Formula	Space group	Functional	Calculated band gap [eV]
ScV4Pt5	P4/m, #83	DFT-PBEsol	0.0